| formula | symmetry | case | functional | remark | result |
|---|---|---|---|---|---|
| K₂LiSb | Cmcm | neutral missing Li atom, 32-atom simulation cell | HSE06 hybrid DFT | - | calculated widest gap near the Fermi level 0.843 eV; calculated gap between filled and empty levels 0.000 eV |
| In₂AlN₃ | P3m1 | S-on-N substitution (site 2 of 6), 1 out of 18 | LAK | doubtful: it includes the strain energy of another functional's geometry | substitution energy 0.8 eV |
| In₄Bi₃SbO₈ | R3̄m | - | DFT (PBEsol) | - | formation energy -1.2 eV/atom |
| RbAg₂PS₂Se₂ | C2 | Pb-on-Ag substitution, 1 out of 8 | HSE06 hybrid DFT | doubtful: it includes the strain energy of another functional's geometry | substitution energy 0.9 eV |
| TaW₃Se₆Te₂ | P3m1 | Cl-on-Se substitution (site 6 of 6), 1 out of 18 | rVV10 | - | substitution energy 0.8 eV |
| Ti₄CP₂N | P3̄m1 | - | DFT (PBEsol) | - | volume 12 Å³/atom |
| Mg2Zn2Al | P4/mbm | (100) surface, 16.5 Å film | HSEsol | - | calculated band gap 0.0 eV |
| Ca₆CoNiMn₂O₁₂ | R32 | - | r2SCAN meta-GGA | not the ground state | density 4.338 g/cm³; mean distance to the nearest neighbour 2.044 Å; lattice constant a 9.126 Å; lattice constant c 10.51 Å; mean distance from Co to its 6 nearest neighbours 2.126 Å; mean distance from Ni to its 6 nearest neighbours 2.127 Å |
| Rh₂Pd₇ | P3̄1m | - | PET-MAD-S 1.6 (machine-learned potential) | - | volume 15 Å³/atom |
| Sc₇SnO₁₂ | P1 | middle one of the dopant pairs | DFT (PBEsol) | doubtful: the reference from which the result counts may be unsound | interaction energy of the pair (negative for attraction) -0.926 eV |
| Sc6BiSe3 | P21/m | - | HSE06 hybrid DFT | doubtful: it includes the strain energy of another functional's geometry | formation energy -1.2 eV/atom |
| Ba₂ScTaO₆ | P4/mmm | neutral interstitial Ta, pure-element reservoirs, 30-atom supercell | DFT (PBEsol) | doubtful: two programs disagree under PBEsol | formation energy 6.2 eV |
| NiAu₂Ga₂ | P3m1 | - | HISS | - | calculated band gap 0.0 eV |
| WMo2Cr | F-43m | (110) surface, 6.5 Å film | r2SCAN meta-GGA | doubtful | mean distance to the nearest neighbour 2.628 Å; distance between the film's outermost nuclei 4.341 Å; shortest distance between two atoms 2.586 Å |
| CoPt₂ (101̄0) surface | P6̄2m | 18.9 Å slab | MEAM (force field) | - | surface energy 1.8 J/m2 |
| Sc₂Ru₃Al (1 0 0) surface | Cmmm | 10.8 Å slab | DFT-LDA | - | work function 4.6 eV |
| AgCd₂GaO₄ (1 0 0) surface | I4̄2m | 10.2 Å slab | DFT-LDA | doubtful: it includes the strain energy of another functional's geometry | surface energy 1.3 J/m2 |
| Cd₃ZnSe₃Te | R3m | As-on-Te substitution, 1 out of 4 | DFT (PBEsol) | - | substitution energy 1.4 eV |
| Zr₅Te₄ | I4/m | Cl-on-Te substitution, 1 out of 12 | HSE06 hybrid DFT | - | density of states within about 0.4 eV of the Fermi level 0.493 states/eV per atom |
| AgAuPdSn (112̄0) surface | P3m1 | 4.6 Å slab | TM | doubtful: it includes the strain energy of another functional's geometry | surface energy 1.1 J/m2 |
| La2ScAg | P4mm | (110) surface, 20.1 Å film | MS-B86bl | - | work function 2.8 eV |
| UBC (uranium borocarbide) | Cmcm | (1 0 0)-oriented surface, 7.2 Å slab | DFT (PBEsol) | - | calculated band gap 0.0 eV |
| BeH₂ (beryllium hydride) | I4̄2d | (1 1 0)-oriented surface, 13.9 Å slab | HSE06 hybrid DFT | - | calculated band gap 5.3 eV |
| Rh₅Co (101̄0) surface | P3̄m1 | 4.6 Å slab | r2SCAN meta-GGA | - | density of states within about 0.2 eV of the Fermi level 1.218 states/eV per atom; spin polarisation near the Fermi level -13.54 %; largest spin moment on one atom 2.240 μB |
| DyCuSn | P6₃mc | - | r2SCAN meta-GGA | - | density of states within about 0.2 eV of the Fermi level 2.098 states/eV per atom; spin polarisation near the Fermi level -88.25 %; largest spin moment on one atom 4.712 μB |
| WReS₄ | P1̄ | two-dimensional structure, 1L | r2SCAN meta-GGA | - | electron affinity 5.8 eV |
| RhPt₂Ge₄ (0 1 0) surface | C2/m | 8.4 Å slab | r2SCAN meta-GGA | - | surface energy 1.3 J/m2 |
| Co₄GaGe₃ | R3 | - | DFT (PBEsol) | - | lattice constant a 6.433 Å; lattice constant c 7.987 Å |
| Ag₂CuAl₄ | Imm2 | - | r2SCAN meta-GGA | - | calculated band gap 0.0 eV |
| NaO (sodium peroxide) | Cmce | (1 1 0)-oriented surface, 8.6 Å slab | HSE06 hybrid DFT | - | mean distance to the nearest neighbour 1.884 Å; distance between the film's outermost nuclei 7.191 Å; shortest distance between two atoms 1.492 Å |
| LaPdIn2 | Cmcm | (001) surface, 14.9 Å film | HSE06 hybrid DFT | - | calculated band gap 0.0 eV |
| Ga8PAs7 | P2 | In substituting for Ga (site 3 of 4), 1 in 16 | TASK | - | calculated widest gap near the Fermi level 1.610 eV; calculated gap between filled and empty levels 1.610 eV |